Computed values

Task: estimate the r2SCAN+D3(BJ)-ATM result for Lu3ScN2O3 (Cm).
Answer: directional harmonic mean hole mass ⟨1/mh*⟩⁻¹ 2.698 m_e